At the DFT-HSE06 level, ordered GeS0.5Te0.125Se0.375 [Cm] (remark: doubtful: it includes the strain energy of another functional's geometry) shows a mixing energy relative to Ge2SSe and Ge2STe in the Pmn21 structure of 3.529 meV/atom.